First-principles data

At the r2SCAN+rVV10 level, Sr2RhCu (space group R3m) shows a calculated band gap of 0.00 eV.